Within PBEsol, the (110) surface of Pb3SSeTe (No. 107) (9.3-Å-thick slab) is found to have an ionization energy of 4.4 eV.